* O/Cu(111) with 27.3 O atoms nm⁻² adsorbed on the originally clean surface, reaction H2O(g) → O(surface) + H2(g), 0.66 nm² cell: RPBE//r²SCAN+rVV10 (remark: r2SCAN+rVV10 missed its lab check; a rebuilt layer, which a real surface needn't reach) mean reaction energy (from zero up to this coverage) 1.49 eV
* peroxide defect formed by hole self-trapping (charge state +2) in amorphous In-Ga-Zn-O (In:Ga:Zn = 3:2:1), charge +2, as a peroxide ion, with O bonded to Ga at 1.91 Å, In at 2.39 Å, and O bonded to In at 2.27 Å, In at 2.53 Å, In at 2.54 Å: r2SCAN (remark: a learned potential made the glass; the holes would rather be in the valence band) O-O bond length 1.504 Å, highest harmonic wavenumber of the defect's atoms, with the host held 811 cm-1, mean Bader charge of that O -0.71 e